Crystal & Space group & Case & Method & Remark & Result \\
\hline
RhCu5 & P-3m1 & - & TM & - & density of states within about 0.2 eV of the Fermi level 0.555 states/eV per atom \\
MoRh5 & Cmmm & - & r²SCAN & - & density of states within about 0.2 eV of the Fermi level 0.758 states/eV per atom; shear modulus (Hill average) 158.4 GPa; Young's modulus (Hill average) 400.4 GPa; Poisson's ratio (Hill average) 0.264; longitudinal speed of sound in a polycrystal 6.388 km/s; transverse speed of sound in a polycrystal 3.618 km/s \\
Ti2MoAl & P4/mmm & - & GGA-PBEsol & - & bulk modulus 146 GPa \\
Ta5Al & C2/m & - & r²SCAN & - & mean distance from the Ta site to its 14 nearest neighbours 3.042 Å \\
Ag2 Ge1 Se3 Te1 Zn1 & Cm, no. 8 & - & sX-LDA & - & calculated band gap 0.35 eV \\
Co1 Ge1 Sr2 & R3m, no. 160 & on the lattice of Sr2IrGe & MACE-MPA-0 (machine-learned potential) & - & elastic constant C44 6.21 GPa; Poisson's ratio (Hill average) 0.238 \\
Ag1 Cu1 In8 Ni2 & P422, no. 89 & - & HSE06 & - & formation energy -0.11 eV/atom \\
C2H7N3O2 & P-1, no. 2 & - & TASK & doubtful & hole mass (harmonic mean over directions) 3.961 m_e \\
CaIrO3-type Al2O3 & - & at 1.5 GPa & r²SCAN & - & hole mass (harmonic mean over directions) 1.048 m_e \\
CsNaTlBi & R3m & - & MACE-MPA-0 (machine-learned potential) & without LO-TO splitting & highest zone-center phonon 153 cm-1 \\
Bi1 O6 Ru1 Sr2 & Fm-3m, no. 225 & - & r²SCAN & - & hole mass (harmonic mean over directions) 0.200 m_e; largest spin moment on one atom 2.147 μB \\
Hf3 Sn1 & Pm-3m, no. 221 & - & SCAN & - & density of states within about 0.2 eV of the Fermi level 0.844 states/eV per atom; mean Fermi velocity 3.319 10⁵ m/s \\